Computed values

DD-PBE0 predicts that an interstitially incorporated O₂ molecule in underdense amorphous InGaZnO₄ (density 5.53 g cm⁻³) (site: beside a void, species at charge 0: triplet O₂, metal bonds: none for one O and Zn at 2.28 Å for the other, Fermi level: CBM, reference: O₂ gas) (remark: a learned potential made the glass; not checked against measurements, and a related check on crystals missed; without dispersion; one site in one model) has a formation energy (charge 0) of 0.58 eV, a formation energy (charge -1) of -0.70 eV and a formation energy (charge -2) of -1.28 eV.
DD-PBE0 predicts that interstitial F in amorphous In-Ga-Zn-O with an In:Ga:Zn atomic ratio of 3:1:2 (site of a threefold-coordinated fluoride anion at charge -1, F bound to Zn at 2.02 and 2.07 Å and In at 2.31 Å, E_F at the bottom of the conduction band, ½F₂ reference) (remark: a learned potential made the glass; not checked against measurements; one site in one model) has a formation energy (charge -1) of -3.27 eV.